Simulation summary

| formula | symmetry | case | method | remark | result |
|---|---|---|---|---|---|
| Re2Mo2S5Se3 | No. 6 | uniaxial strain ε = +0.8% along [010] | PBE+D3(BJ) | - | longest center-to-vertex distance in the Mo coordination polyhedron 2.574 Å; average transverse strain -0.201 % |
| Pt4SiGe3 | No. 6 | - | r2SCAN | - | D(E) averaged from about 0.2 eV below to about 0.2 eV above EF 0.232 states/eV per atom |
| Mo2TiS3Se3 | - | sheet | PBEsol | - | D(E) averaged from about 0.2 eV below to about 0.2 eV above EF 0.384 states/eV per atom |
| TaIrO4 | Cmmm | - | r2SCAN | doubtful: it includes the strain energy of another functional's geometry | ΔHf -2.03 eV/atom |
| InPd5As | No. 123 | (001)-plane biaxial strain: +1% | PBE | - | D(E) averaged from about 0.2 eV below to about 0.2 eV above EF 0.192 states/eV per atom; E_strain 2.158 meV/atom; mean in-plane stress σ∥ (positive = tensile) 2.057 GPa |
| ZnGeNAs | P3m1 | - | SCAN | - | D(E) averaged from about 0.2 eV below to about 0.2 eV above EF 0.509 states/eV per atom |
| HfZr3O8 | No. 115 | (001) plane strained biaxially by +2%, remaining dimensions unchanged | PBE | - | electron band mass 0.82 mₑ |
| Zr3Hf2N5 | No. 139 | - | PBE | - | volume 11.9 Å³/atom |